Calculated properties

DFT (LDA) run on Cs2NaScF6 (space group Fm-3m) finished: volume per atom = 16 Å³/atom
DFT (LDA) run on Al4As3P (space group P-43m) finished: volume per atom = 22 Å³/atom
HSE06@PBE run on LaBN2 (space group P-1), ε_biax = +3% in the (010) plane finished: calculated smallest direct gap = 3.556 eV
DFT-PBE run on ScNbGe2 (space group Pmn21), ε_biax = -0.75% in the (100) plane finished: cell parameter a = 3.826 Å, b lattice parameter = 7.015 Å, unit cell dimension c = 5.252 Å, density = 6.669 g cm⁻³, nearest-neighbor distance averaged over all atoms = 2.634 Å, shortest center-to-vertex distance in the Sc coordination polyhedron = 2.677 Å